Computed values

With r2SCAN+rVV10, we obtain for BiTaSe2 (space group P-6m2) a shear modulus of 20 GPa and a Young's modulus E of 56 GPa.
Calculations on a Na_Zn center in LiZn2InTe4 (space group I-4) with the study of a defect (r2SCAN, against HSE06's band edges) yield an E_f(defect) at EF = (EV + EC)/2 for the most favorable chemical potentials of 0.60 eV.
With HSE06, we obtain for HfGeO4 (space group I4_1/amd) a calculated VBM–CBM gap of 6.19 eV.
With RPBE, we obtain for the (0001) facet of Ta2PtS6 (space group P-3m1) an energy of carbon adsorption with the revised Perdew–Burke–Ernzerhof (RPBE) functional of 4.87 eV.